DFT results

PBE predicts that B2 W<sub>0.5</sub>Mo<sub>0.5</sub> has an elastic stiffness constant C<sub>44</sub> of 124.2 GPa, a ν<sub>H</sub> of 0.292, a polycrystalline longitudinal sound velocity of 5.643 km s⁻¹, a transverse acoustic velocity v<sub>T</sub> in polycrystalline form of 3.060 km s⁻¹ and a θ<sub>D</sub>^el of 404.1 K.

PET-OMAD-S (machine-learned potential) gives ordered In<sub>0.5</sub>Al<sub>0.5</sub>Sb [R3m] (at the lattice parameters of GaAlSb<sub>2</sub>) an elastic stiffness constant C<sub>44</sub> of 18.37 GPa, a ν<sub>H</sub> of 0.355, a polycrystalline longitudinal sound velocity of 4.189 km s⁻¹, a transverse acoustic velocity v<sub>T</sub> in polycrystalline form of 1.986 km s⁻¹ and a θ<sub>D</sub>^el of 216.9 K.

PET-MAD-S 1.6 (machine-learned potential) gives TiVSi<sub>2</sub> (titanium vanadium silicide) [R-3m] an elastic stiffness constant C<sub>44</sub> of 112.6 GPa, a ν<sub>H</sub> of 0.296, a polycrystalline longitudinal sound velocity of 6.982 km s⁻¹, a transverse acoustic velocity v<sub>T</sub> in polycrystalline form of 3.756 km s⁻¹ and a θ<sub>D</sub>^el of 503.8 K.

SevenNet-l3i5 (machine-learned potential) predicts that intermetallic Mn<sub>2</sub>Pd<sub>3</sub>Ag<sub>3</sub> [I4mm] has an elastic stiffness constant C<sub>44</sub> of 44.76 GPa.